Calculated properties

Crystal; Space group; System; Theory; Remark; Result
Li2H2PCl; Pm; -; PBE; doubtful; mean density of states in a window of roughly ±0.2 eV centred on E_F 0.059 states/eV per atom
NbWS4; -; sheet; GFN1-xTB (tight binding); -; mean density of states in a window of roughly ±0.2 eV centred on E_F 0.783 states/eV per atom
Ni5PdGe2Si; Amm2; at 3 GPa; TPSS; -; mean density of states in a window of roughly ±0.2 eV centred on E_F 0.272 states/eV per atom
In2PSb; R3m; -1% biaxial strain in the (0001) plane; PBE; -; "mean density of states in a window of roughly ±0.2 eV centred on E_F 0.059 states/eV per atom; total energy per atom referenced to zero strain 1.864 meV atom⁻¹; average in-plane normal stress (+ tensile, − compressive) -0.972 GPa"
TiCr3O6; R3; -; LDA; -; "mean density of states in a window of roughly ±0.2 eV centred on E_F 0.385 states/eV per atom; spin polarization near the Fermi level -99.23 %; largest local magnetic moment (spin contribution) 2.763 μ_B"
Fe6GeSi; P4/mmm; +1% biaxial strain in the (001) plane; PW91; -; "mean density of states in a window of roughly ±0.2 eV centred on E_F 0.740 states/eV per atom; spin polarization near the Fermi level -61.84 %; largest local magnetic moment (spin contribution) 2.247 μ_B"
SnCd2SeTe2; Cm; on the lattice of SnGe2SeTe2; PBE; -; mean density of states in a window of roughly ±0.2 eV centred on E_F 0.244 states/eV per atom
PdNiAg2; Pmmm; +1.6% biaxial strain in the (010) plane, other dimensions held; r2SCAN; -; "mean density of states in a window of roughly ±0.2 eV centred on E_F 0.687 states/eV per atom; spin polarization near the Fermi level -55.83 %; largest local magnetic moment (spin contribution) 0.876 μ_B"